Simulation summary

## HfO2/SiO2 on strained Si0.5Ge0.5(001) with the in-plane lattice constant of Si, O atom (bonded to 2 Si at 1.65 to 1.66 Å with an angle of 142°; 2.1 Å from the defect's centre; 0.1 Å into the Si0.5Ge0.5 from the Si0.5Ge0.5/SiO2 interface at the channel's upper face) at a Si dangling bond (backed by one Ge, one O and one Si) with added F (charge 0; 0.2 Å into the Si0.5Ge0.5 from the Si0.5Ge0.5/SiO2 interface at the channel's upper face) in a stack
r2SCAN ΔSCF on HSE06 geometries results
remark: atoms' shifts narrowly missed their lab check; one small model of the interface; the alloy is an ordered stand-in
core-level O 1s binding-energy shift (relative to the same atom without the defect): 0.17 eV